Calculated properties

AFQMC on cohesion (against r2SCAN+rVV10) run on trigonal BaSiTeO6 in P312, no. 149 finished: AFQMC correction to E_coh = -0.16 eV/atom
r²SCAN run on ZrTiSi2 in Pmn21 finished: E_f = -0.9 eV/atom